Computed values

compound  case  functional  remark  reactive adsorption energy from the gas (negative if exothermic) [eV]
AlMe2Cl adsorbed on bare amorphous InGaZnO4  coverage 0.86 per nm², reacted: split into AlCH3Cl (on O) and CH3 (on O), 1 Al-C bond opened  HSE06-D3//r2SCAN+rVV10  not checked against measurements; one small patch, and a learned potential made the glass; counts from the monomer, though the vapour can be largely dimers; other products may be lower  -3.85